Simulation summary

| Formula | Symmetry | Theory | ΔHf [eV per atom] |
|---|---|---|---|
| TaAu5 | C2/m | vdW-DF3-opt1 | -0.01 |
| Sn₃SiO₈ | No. 143 | MACE-MPA-0+D3(BJ) (machine-learned potential) | -1.81 |
| K₂Na₂HgAs₂ (potassium sodium mercury arsenide) | No. 166 | DFT (LDA) | -0.45 |
| Cs2HgBr | Cmcm | optB88-vdW | -1.17 |
| TaRu₂RhAl₂ intermetallic | No. 99 | SOGGA | -0.68 |
| SnAl₄Sb₂Te | No. 121 | hybrid DFT (HSE06) | -0.23 |
| Ta₂VFe₂Co intermetallic | No. 12 | DFT-PBEsol | -0.29 |
| MnP-type RhAs | - | PET-OMat-S (machine-learned potential) | -0.47 |